Simulation summary

r²SCAN+rVV10 gives La,W-codoped polar orthorhombic ZrO₂ (Pca2₁) with 12.5% La and 6.25% W on the cation sites (stress-free, one quasi-random Zr26La4W2O64 cell) a crystal density of 6.322 g/cm3 and an effective polar vibrational mode frequency of 269 cm⁻¹.

ωB97M-V//r²SCAN+rVV10 predicts that the ligand transfer F* + SOCl2 → Cl* + SOFCl, which hands Cl to a top Sc atom (originally bonded to 5 F) on 5-coordinated surface site of ScF₃ (100) (1.62 nm² cell) (remark: not checked against measurements) has a binding energy of the reactant on the surface before reaction (negative if bound) of -1.31 eV, a ΔE_rxn (separated reactants → separated products) of -0.17 eV, an energy of the adsorbed product state with respect to the separated reactants of -0.87 eV and an E_des(product) of 0.69 eV.

PBEsol ΔSCF on r²SCAN geometries predicts that C on O's site next to Ta on Hf's site in HfZrO4 (space group Pc) (polar orthorhombic phase, Hf and Zr in alternate (001) planes, charge +3, on the O site with 2 Hf at 2.04 to 2.13 Å and 1 Zr at 2.17 Å, atom: Ta with 6 O at 1.96 to 2.20 Å and 1 C at 2.04 Å, part of the defect) (remark: such values missed their lab check, which had only other elements; the frozen core may make Ta's shifts 10 to 20% too large) has a Ta 4f core-level shift with respect to Ta_Hf in the +1 charge state of -0.57 eV.

HSE06 on HSE06+D3(BJ) geometries gives a Hf atom (bonded to 6 O at 1.95 to 2.68 Å; 2.5 Å from the defect's centre; 2.5 Å into the amorphous HfO2 from the interface) at an O vacancy (charge +2; 1.1 Å into the amorphous HfO2 from the interface) in a stack of a-HfO₂ on monolayer WS₂ (remark: one small model of the interface; atoms move off their sites; the defect has rebonded away from its first site) a hafnium partial atomic charge (IAO scheme, ground state) of 1.52 e.